oxygen vacancy near the a-La₂O₃/a-SiO₂ interface, 2.2 Å into the amorphous La2O3 from interface 2, at a site bonded to 4 La / r²SCAN (remark: one site in one model; the glass itself may hold the carrier; a nearby site is lower; a lower state of another sort isn't counted; not converged with the cell's size; a lower structure may be missing; the same calculation in HSE06 missed its lab check) / transition level above valence band of amorphous La2O3 (+2/+1) 3.20 eV